Computed values

| Formula | Space group | Method | Remark | Total magnetic moment per atom [Bohr magnetons per atom] |
|---|---|---|---|---|
| FeNi7N | P1 | r2SCAN meta-GGA | the magnetic order is undecided | 0.00 |
| tetragonal TlAg2Se2 | I4/mmm | r2SCAN meta-GGA | - | 0.00 |
| cubic Fe3Al2Si3O12 | Ia-3d | HSE06 hybrid DFT | the magnetic order is undecided | 0.20 |
| trigonal SrMgTe2 | P-3m1 | r2SCAN+rVV10 | - | 0.00 |